Task: estimate the SevenNet-l3i5 (machine-learned potential) result for TaNbLi2O6 in R-3.
Answer: bulk modulus 138 GPa

Task: estimate the PBEsol result for GeSiN2O in P21 (+1.5% biaxial strain in the (010) plane, other dimensions held).
Answer: energy relative to the unstrained cell 4.139 meV/atom and mean in-plane stress, positive in tension 3.859 GPa